DFT results

| Crystal | Space group | System | Theory | Remark | Surface energy σ [J m-2] |
|---|---|---|---|---|---|
| CaRuBN | P4/nmm | (100) surface, 7.1 Å film | HSEsol | doubtful: it includes the strain energy of another functional's geometry | 1.85 |
| ZrSnO4(100) | I-4m2 | 9.9-Å-thick slab | HSE06 hybrid DFT | - | 1.15 |
| Hf2ZrNbN3(11-20) | R3m | 4.8-Å-thick slab | PET-OMat-S (machine-learned potential) | - | 1.92 |
| WCr2(10-10) | P63/mmc | 8.2-Å-thick slab | GGA-PBEsol | - | 3.51 |
| Ni2AgSn(100) | Ama2 | 8.8-Å-thick slab | PET-OMat-S (machine-learned potential) | - | 0.87 |
| YTi2Co2(100) | I4/mmm | 4.1-Å-thick slab | r2SCAN+rVV10 | - | 1.91 |
| CoPtNi2(100) | I4/mmm | 9.0-Å-thick slab | optB88-vdW | doubtful: it includes the strain energy of another functional's geometry | 2.47 |
| La3Pd2Au3(010) | Cmcm | 10.5-Å-thick slab | GGA-PBEsol | - | 0.96 |
| ZrIn2(001) | I41/amd | 6.8-Å-thick slab | MACE-MPA-0 (machine-learned potential) | - | 1.04 |
| TiAu3Zn2(110) | P4/mmm | 10.8-Å-thick slab | SCAN+rVV10 | doubtful: it includes the strain energy of another functional's geometry | 1.43 |
| VWMoGe6(100) | Fmm2 | 7.0-Å-thick slab | MS0 | doubtful: it includes the strain energy of another functional's geometry | 1.85 |
| Nb2Cu3Al(10-10) | P63/mmc | 12.8-Å-thick slab | HSE12s | doubtful: it includes the strain energy of another functional's geometry | 2.00 |
| Sr3Au4Cu2(001) | C2/m | 8.4-Å-thick slab | HSE06 hybrid DFT | doubtful: it includes the strain energy of another functional's geometry | 0.56 |
| CsRhSe2 | P-3m1 | (11-20) surface, 11.6 Å film | r2SCAN meta-GGA | - | 0.45 |
| MgZn3Se3Te(11-20) | R3m | 8.2-Å-thick slab | r2SCAN+D3(BJ)-ATM+SOC | doubtful: it includes the strain energy of another functional's geometry | 0.47 |
| SrRhZn(100) | P4/nmm | 11.2-Å-thick slab | r2SCAN meta-GGA | - | 0.91 |